Crystal  Space group  Case  Functional  Result
WMoS2Se2  C2/m, no. 12  -  r2SCAN+D3(BJ)  enthalpy of formation -0.84 eV/atom
Mg4AuSn  R-3m  Mn substituting for Mg (10-fold site), 1 in 16  PBEsol  density of states within about 0.4 eV of the Fermi energy 0.410 states/eV per atom; spin polarization ratio near the Fermi energy -9.99 %; maximum site-projected spin moment 4.042 μ_B
Cd4ZnS4Te(11-20) surface  R3m, no. 160  thickness t = 6.2 Å  HSE06  CBM depth below vacuum 3.66 eV
Ti4IrCu(1 1 0) surface  P4/mmm, no. 123  thickness t = 6.4 Å  HSE06  density of states within about 0.2 eV of the Fermi energy 0.634 states/eV per atom